{"formula": "cyclo[CH(SiI2)CHCHCHCH]* → cyclo[CH(SiI)CHCHCHCH]* + I* on the Ni/Si-terminated NiSi(010) surface (axes b < a < c)", "xc": "harmonic transition-state theory on RPBE//rev-vdW-DF2", "remark": "a bond is so stretched that an adsorbate may be little more than its pieces", "log10 of the forward rate constant in s⁻¹ (200 °C)": 11.6, "log10 of the forward rate constant in s⁻¹ (300 °C)": 11.7, "log10 of the forward rate constant in s⁻¹ (400 °C)": 11.8}
{"formula": "elementary step CH3CH2OH* ⟶ CH2CH2OH* + H* on a Ru(0001) surface precovered with 1,5-cyclooctadiene at 1.3 nm⁻²", "case": "1.59 nm² cell, cod: 1,5-cyclooctadiene", "xc": "harmonic transition-state theory on RPBE//rev-vdW-DF2", "remark": "the reactant is unbound in this method, so this means little", "log10 of the forward rate constant in s⁻¹ (200 °C)": 3.5, "log10 of the forward rate constant in s⁻¹ (300 °C)": 5.0, "log10 of the forward rate constant in s⁻¹ (400 °C)": 6.0}
{"formula": "the reaction CH3CH2OH* → CH3CHOH* + H* on Mo(110) precovered with 2.3 acac per nm²", "case": "1.75 nm² cell, acac: acetylacetonate", "xc": "harmonic transition-state theory on RPBE//rev-vdW-DF2", "remark": "the layer has a lower arrangement that the search missed; the reactant is unbound in this method, so this means little", "log10 of the forward rate constant in s⁻¹ (200 °C)": 0.2, "log10 of the forward rate constant in s⁻¹ (300 °C)": 2.3, "log10 of the forward rate constant in s⁻¹ (400 °C)": 3.9}
{"formula": "step Ir(acac)(CO)2* → Ir(acac)(CO)* + CO* on an Ir(111) slab carrying 5.6 preadsorbed NH per nm²", "case": "1.61 nm² cell, acac: acetylacetonate", "xc": "harmonic transition-state theory on r2SCAN+rVV10//rev-vdW-DF2", "remark": "the same calculation in rev-vdW-DF2 missed its lab check on clean surfaces' barriers; the layer has a lower arrangement that the search missed; the search may have missed a lower arrangement of the layer; may be too fast, as any rise to the separated fragments isn't counted", "log10 of the forward rate constant in s⁻¹ (200 °C)": 4.6, "log10 of the forward rate constant in s⁻¹ (300 °C)": 6.1, "log10 of the forward rate constant in s⁻¹ (400 °C)": 7.2, "log10 of the reaction probability per collision from the gas (300 °C, if the layer doesn't block it)": 0.0}
{"formula": "the reaction Ta(NH2)(HI)I4* → Ta(NH2)I4* + HI* on N-terminated ε-TaN(10-11)", "xc": "harmonic transition-state theory on rev-vdW-DF2", "remark": "this method missed its lab check on barriers; further bonds break past the saddle", "log10 of the forward rate constant in s⁻¹ (200 °C)": 10.1, "log10 of the forward rate constant in s⁻¹ (300 °C)": 10.6, "log10 of the forward rate constant in s⁻¹ (400 °C)": 10.9, "log10 of the backward rate constant in s⁻¹ (300 °C, per site at unit coverages)": -19.7}
{"formula": "the reaction cyclo[CH(SiCl3)CHCHCHCH]* → (Cp)* + SiCl3* on Sc/Si-terminated ScSi(010) (axes c < a < b)", "xc": "harmonic transition-state theory on optB88-vdW//rev-vdW-DF2", "remark": "the same calculation in rev-vdW-DF2 missed its lab check on barriers; no saddle was found on the path", "log10 of the forward rate constant in s⁻¹ (200 °C)": 13.0, "log10 of the forward rate constant in s⁻¹ (300 °C)": 13.1, "log10 of the forward rate constant in s⁻¹ (400 °C)": 13.1, "log10 of the backward rate constant in s⁻¹ (300 °C, per site at unit coverages)": -8.0, "log10 of the reaction probability per collision from the gas (300 °C)": 0.0}
{"formula": "the reaction Cu(iPr-amd)* → Cu(CH3CH(CH2)NC(CH3)NCH(CH3)CH3)* + H* on Al-terminated θ-CuAl2(001) precovered with 5.5 C2H5 per nm²", "case": "1.83 nm² cell, iPr-amd: N,N'-diisopropylacetamidinate", "xc": "harmonic transition-state theory on RPBE//rev-vdW-DF2", "remark": "the surface itself rearranges; the layer rearranges into a higher form than its reference, and a lower one may exist; an adsorbed state may be short-lived; may be too fast, as any rise to the separated fragments isn't counted; the reactant is unbound in this method, so this means little", "log10 of the forward rate constant in s⁻¹ (200 °C)": -8.3, "log10 of the forward rate constant in s⁻¹ (300 °C)": -4.7, "log10 of the forward rate constant in s⁻¹ (400 °C)": -2.1}
{"formula": "reaction Rh(acac)(cod)* → Rh(CH3C(O)CHC(CH2)O)(cod)* + H* on Rh(111) precovered with 4.5 C2H5 per nm²", "case": "1.57 nm² cell, acac: acetylacetonate, cod: 1,5-cyclooctadiene", "xc": "harmonic transition-state theory on optB88-vdW//rev-vdW-DF2", "remark": "the same calculation in rev-vdW-DF2 missed its lab check on clean surfaces' barriers; may be too fast, as any rise to the separated fragments isn't counted", "log10 of the forward rate constant in s⁻¹ (200 °C)": 1.8, "log10 of the forward rate constant in s⁻¹ (300 °C)": 3.7, "log10 of the forward rate constant in s⁻¹ (400 °C)": 5.0, "log10 of the reaction probability per collision from the gas (300 °C, if the layer doesn't block it)": -5.5}